Calculated properties

- am-SiO2 with a surface concentration of 4.1 Si-CH3 moieties per nm², O atom (in a molecule with no bond to the surface; bonded to C) of intact adsorbed CF3COOH, surface concentration Γ = 0.69 nm⁻²: r2SCAN ΔSCF on r2SCAN+rVV10 geometries (remark: its lab check passed, but had no case like this; one small patch, and a learned potential made the glass) BE(O 1s) relative to E_vac of the surface prior to adsorption (single-line experimental calibration) 537.76 eV, ΔBE(O 1s) vs. the substrate peak 0.42 eV, O 1s XPS shift due to initial-state effects, measured from the substrate's own peak 0.15 eV, final-state contribution to the O 1s core-level shift relative to the substrate peak 0.27 eV
- amorphous ternary oxide containing indium and zinc in a mole ratio of 1 to 5, O atom (bonded to 1 In and 3 Zn; 3.83 Å from the defect) at interstitial H (charge +1; as a hydroxyl; nearest metals Zn at 2.4 Å, Zn at 2.5 Å, Zn at 2.5 Å, Zn at 2.6 Å and Zn at 2.7 Å): LAK on r2SCAN geometries (remark: such values missed their lab check; a learned potential made the glass; includes a lasting rearrangement of the glass) C_Q (e²qQ/h) of ¹⁷O 1.44 MHz
- Ta5N6 (P6_3/mcm), after r2SCAN structural relaxation: LAK areal ballistic conductance for transport normal to the (0001) plane 0.487 ×10¹⁵ S/m², areal ballistic conductance for transport normal to the (10-10) plane 0.363 ×10¹⁵ S/m², areal ballistic conductance for transport normal to the (11-20) plane 0.360 ×10¹⁵ S/m², areal ballistic conductance for transport normal to the (10-11) plane 0.400 ×10¹⁵ S/m²
- SiO2 on 4H-SiC(11-20), O atom (bonded to 2 Si at 1.62 to 1.64 Å with an angle of 132°; 4.3 Å from the defect's centre; 5.4 Å into the amorphous SiO2 from the interface) at an O vacancy (charge +2; 4.0 Å into the amorphous SiO2 from the interface) in a stack: DFT-HSE06 (remark: one small model of the interface) q_IAO(O) in the ground state -0.92 e
- a-Si3N4 with an areal density of 4.3 per nm² for NH2 and 4.3 per nm² for NH, reaction N-H* + MoCl5 → N-MoCl4* + HCl at a full inhibitor layer of butylamine (bound by BuNH2 → C4H11N*; 1.7 per nm²), less one molecule per cell,, lateral cell area 1.16 nm², under 10 Pa of gas: transition-state theory on rev-vdW-DF2//r2SCAN+rVV10 (remark: not checked against measurements; its edge-sharing tetrahedra may be unusually reactive; one patch of a glass that a learned potential made; the separated products may be too high; the slab has a lower form; with estimated vibrations) −kB d ln k_des/d(1/T) of the gaseous product at 400 °C 0.75 eV, base-10 logarithm of the product desorption rate constant in s⁻¹ at 400 °C 10.4
- P21/c-phase Hf0.5Zr0.5O2 with 6.25% of cation sites Gd, 6.25% of cation sites Ga and 3.12% of O sites vacant to compensate charge, cell and ions relaxed to zero stress, single Hf14Zr14Gd2Ga2O62 SQS cell: DFT-PBEsol mean strain-clamped static permittivity, electronic plus ionic 19.8, minimum principal value of the static relative permittivity tensor at fixed strain 16.8, intermediate principal clamped static permittivity ε^S 21.2, largest principal low-frequency dielectric constant, clamped (fixed strain) 21.5
- Sn at the Cu(111)/α-quartz SiO2(0001) coincidence interface with O-terminated SiO2, area per solute 0.66 nm², supercell with 4:1 surface cells, rotation angle 0°, in-plane strains in SiO2 of 2.8% and 2.8%: DFT-r2SCAN (remark: not checked against measurements; an idealized interface, with no sites tried inside the SiO2) minimum segregation energy over all sites, relative to a substitutional site in bulk Cu (negative if bound) -0.54 eV
- amorphous Al2O3 with a surface OH density of 7.2 nm⁻², Br atom (bonded to Si; Br-Si 2.40 Å; one of 2 alike) of intact adsorbed SiBr4, surface concentration Γ = 0.90 nm⁻²: r2SCAN ΔSCF on r2SCAN+rVV10 geometries (remark: its lab check passed, but had no case like this; one small patch, and a learned potential made the glass; the surface is metastable, as it has a lower form; at best metastable, as a reacted form is lower) BE(Br 3d5/2) relative to E_vac of the surface prior to adsorption (single-line experimental calibration) 73.88 eV
- cleavage of the Si–N bond of the silicon nitride cluster model Si(NH2)2F-NHSiH3 by HF in aqueous solution, explicit solvation by 4 further H2O, 1 mol dm⁻³ etchant, by an associative mechanism: ωB97M-V/SMD//B3LYP-D4 (remark: this method missed its lab check) relative Gibbs energy of the pre-reactive complex (25 °C, separated reactants as zero) 15.1 kJ mol⁻¹, first transition-state free energy referenced to the reactants at infinite separation (silicon–fluorine bond formation, 25 °C) 19.8 kJ mol⁻¹, G(first intermediate, adduct) − G(separated reactants) at 25 °C -46.5 kJ mol⁻¹, G_rel(TS2) at 25 °C (Si–O bond making, isolated reactants = 0) 7.9 kJ mol⁻¹, Gibbs free energy change from the separated reactants to the second intermediate, an adduct, at 25 °C 1.5 kJ mol⁻¹, free energy of the third transition state (2 hydrogen transfers) relative to the isolated reactants at 25 °C 9.5 kJ mol⁻¹
- CH3NC(CH3)NCH2 on Ir(111): optB88-vdW//rev-vdW-DF2 (remark: the same calculation in rev-vdW-DF2 missed its lab check on binding energies) harmonic free energy of adsorption at 10 Pa and 200 °C -1.68 eV, harmonic free energy of adsorption at 10 Pa and 300 °C -1.37 eV, harmonic free energy of adsorption at 10 Pa and 400 °C -1.06 eV
- amorphous ternary oxide containing indium and zinc in a mole ratio of 1 to 1, O atom (of a hydroxyl; neighbours Zn at 2.13 Å (which has 4 O), In at 2.19 Å (6 O), In at 2.20 Å (6 O); H at 1.010 Å; 1.01 Å from the defect) at interstitial H (charge +1; as a hydroxyl; nearest metals Zn at 2.4 Å, Zn at 2.6 Å, In at 2.6 Å, In at 2.8 Å and In at 3.0 Å), spectral broadening 1 eV, measured ZnO peak used as the energy calibration standard: LAK with a full core hole on r2SCAN geometries (remark: not checked against measurements; a learned potential made the glass) O K-edge XANES peak height (absolute cross section, peak 1 of 3) 0.73 Mb, cross section at the 2nd of 3 maxima in the O K-edge NEXAFS 0.87 Mb, O K-edge absorption cross section at the 3rd of 3 peaks 1.17 Mb
- bare TiN(100) versus amorphous Si3N4 with 4.3 NH2 and 4.3 NH per nm², initial uptake of bis(ethylcyclopentadienyl)ruthenium after the inhibitor HCOOH (100 Pa; a full layer wherever it stays), precursor at 10 Pa: transition-state theory on optB88-vdW//r2SCAN+rVV10 (no better than guessing on published processes) (remark: r2SCAN+rVV10 missed its lab check on sticking probabilities; first steps on ideal surfaces, not a film's selectivity; one patch of a glass that a learned potential made; the slab has a lower form; this approach missed its lab check on selectivity; uptake on TiN(100) may be too low) log₁₀ of the uptake selectivity ratio, TiN(100) over Si3N4, at 250 °C -13.3, log₁₀ of the uptake selectivity ratio, TiN(100) over Si3N4, at 350 °C -11.1
- the aqueous cleavage of the Ge-Si bond of GeH2(SiH3)-SiH3 (a cluster model of SiGe) by F⁻ with NH4⁺, 3 further explicit waters, etchant at 1 mol/L, its parts already together, direct path with no adduct: r2SCAN-D4/SMD//B3LYP-D4 (remark: this method missed its lab check; the change with temperature is unreliable; ωB97M-V's barriers for Ge and SiGe are far above those from measured etch rates) log10 of the pseudo-first-order Eyring rate constant per bond in s⁻¹ at 80 °C and 1 mol/L preassociated etchant -14.5
- amorphous ternary oxide containing indium and zinc in a mole ratio of 1 to 3, O atom (bonded to 4 Zn; to 1 In and 4 Zn without the defect; 2.71 Å from the defect) at interstitial H (charge -1; as H on metal; nearest metals Zn at 1.7 Å, Zn at 1.8 Å, In at 2.7 Å, Zn at 2.7 Å and Zn at 2.9 Å): LAK on r2SCAN geometries (remark: such values missed their lab check; a learned potential made the glass; usually not the lowest form at this charge) C_Q (e²qQ/h) of ¹⁷O 3.56 MHz
- monoclinic HfO2 (P21/c), C on O's site next to interstitial H, charge -1, at a 4-fold site of O, C1 symmetry: HSE06 at r2SCAN's lattice length of the defect's C-H bond 1.107 Å
- glassy InGaZnO4, Zn atom (bonded to 4 O; 2.85 Å from the defect) at an O vacancy holding two H (charge +2; as one H on metal and a hydroxyl; the missing O was bonded to 3 In and 1 Zn; nearest metals In at 1.8 Å, Zn at 2.0 Å, In at 2.4 Å, In at 2.6 Å and Ga at 3.5 Å): DFT-r2SCAN (remark: such values missed their lab check; a learned potential made the glass; includes a lasting rearrangement of the glass; the sign means little, as η is near 1) ⁶⁷Zn C_Q -8.9 MHz, EFG tensor asymmetry 0.93
- Se adatom on the S side of free-standing monolayer Janus 2H-WSSe: rev-vdW-DF2 (remark: not checked against measurements) binding energy of the free neutral atom to the sheet (positive if bound) 1.49 eV
- Me-amd adsorbed on Al/Ni-terminated NiAl(110) precovered with 4.9 CN per nm², 1.64 nm² cell, Me-amd: N,N'-dimethylacetamidinate: optB88-vdW//rev-vdW-DF2 (remark: the same calculation in rev-vdW-DF2 missed its lab check on clean surfaces; the clean surface's cell may differ in width) change in adsorption energy relative to the clean surface (positive = weaker binding) -0.44 eV
- Ge(100)-(2×1), with one H on each dimer atom, GeH4 adsorbed, 1.28 nm² cell, gas at 10 Pa: transition-state theory on ωB97M-V//r2SCAN+rVV10 (remark: not checked against measurements) log10 θeq of the intact molecule at 250 °C, neglecting reactions -8.0
- pre-reaction complex of the gas-phase ligand exchange TiBr4 + SiH3N(CH3)2 → Ti(N(CH3)2)Br3 + SiH3Br, singlet state: r2SCAN-D4//ωB97X-D3(BJ) (remark: not checked against measurements) enthalpy relative to the separated reactants at 298 K -25.5 kJ mol⁻¹
- gaseous Ti(C4H10Se)2Cl4 (C4H10Se has SMILES CC[Se]CC), from the crystal with space group P21/c, 4 formula units per primitive cell: rev-vdW-DF2 molecular dipole moment 5.17 D, Ti-Cl bond length (avg.) 2.268 Å, Ti-Se bond length (avg.) 2.813 Å
- orthorhombic (Pca2_1) Hf0.5Zr0.5O2(111) ferroelectric capacitor with Ru(0001) electrodes at zero bias, 6 cation planes thick, ordered alloy, hcp Ru strained to fit the film, abrupt single-domain model, polarization counted from cubic fluorite, with 1/2 O removed for each outermost cation at its top interface, polarized toward the top interface, planes counted from the interface that the polarization points away from: r2SCAN+rVV10 (remark: not checked against measurements) out-of-plane polar shift between the cation and anion sublattices at cation layer 1 0.14 Å, out-of-plane polar shift between the cation and anion sublattices at cation layer 2 0.16 Å, out-of-plane polar shift between the cation and anion sublattices at cation layer 3 0.16 Å, out-of-plane polar shift between the cation and anion sublattices at cation layer 4 0.15 Å, out-of-plane polar shift between the cation and anion sublattices at cation layer 5 0.15 Å
- bond scission of adsorbed CH3OH that gives CH3* and OH* on the Al-terminated (110) surface of Al3Ta: rev-vdW-DF2 (remark: this method missed its lab check; a structure isn't fully relaxed; the program warned about an electronic state) energy barrier for the surface reaction from the adsorbed initial state 0.93 eV, energy of the activated complex relative to the reactant in the gas phase 0.19 eV
- gas-phase dissociation PPhCl2⁻ → PPhCl⁻ + Cl: ωB97M-V//ωB97X-D3(BJ) (remark: not checked against measurements) ΔE of dissociation at 0 K 2.74 eV